DFT results

reaction MoCp(NO)* → Mo(Cp)* + NO* on Mo(111)
functional: harmonic transition-state theory on r2SCAN+rVV10//rev-vdW-DF2
remark: the same calculation in rev-vdW-DF2 missed its lab check on barriers; only an estimate, as no saddle converged; a reactant or product has no intact minimum
log10 of the backward rate constant in s⁻¹ (300 °C, per site at unit coverages): 3.5

reaction Ru(C6H6)(tmm)* → Ru(tmm)* + C6H6* on Ru(0001), tmm: trimethylenemethane
functional: harmonic transition-state theory on RPBE//rev-vdW-DF2
remark: the path may rise further; only an estimate, as no saddle converged
log10 of the backward rate constant in s⁻¹ (300 °C, per site at unit coverages): -13.7
log10 of the reaction probability per collision from the gas (300 °C): -16.2